Calculated properties

amorphous gallium zinc oxide with an atomic Ga:Zn ratio of 2:1, Zn atom (bonded to 4 O; 3.82 Å from the defect) at an O vacancy with one H 2.3 Å away (charge -1; as H on metal; the missing O was bonded to 2 Ga and 1 Zn; the metals nearest to the vacant site are Zn at 1.2 Å, Ga at 1.7 Å, Ga at 2.5 Å, Ga at 3.0 Å and Ga at 3.1 Å) by r²SCAN (remark: not checked against measurements; a learned potential made the glass; metals trap two of the electrons; without the cell's charged background, about 0.2 eV higher per unit of positive charge; with the core hole its sign may differ) -> initial-state Zn 1s core-level shift (CLS) from the mean Zn binding energy in the defect-free film -0.09 eV, Zn 1s BE shift (initial state only, same atom, defective minus pristine) 0.04 eV